{"compound": "gaseous Mo(CH3)I3", "method": "PW6B95-D3(BJ)//ωB97X-D3(BJ)", "remark": "the singlet is spin-contaminated, so the true gap may be twice this", "ΔEST (singlet minus triplet) [kJ/mol]": 33.5}
{"compound": "Ru(EtCp)2 adsorbed on bare Co(0001)", "system": "not dissociated, surface concentration 0.68E14 cm-2", "method": "r²SCAN+rVV10", "remark": "this method missed its lab check", "E_ads (negative for stable adsorption) [eV]": -1.28}